Computed values

r²SCAN gives Fe5YP3 in Pnma a stiffness matrix element C44 of 93.0 GPa, a stiffness matrix element C55 of 74.9 GPa and a stiffness matrix element C66 of 92.6 GPa.
r²SCAN gives La2MgIn2 in C2/m a stiffness matrix element C44 of 39.4 GPa, a stiffness matrix element C55 of 22.7 GPa, a stiffness matrix element C66 of 33.1 GPa, a stiffness matrix element C15 of 3.3 GPa, a stiffness matrix element C25 of -1.4 GPa and a stiffness matrix element C35 of 2.0 GPa.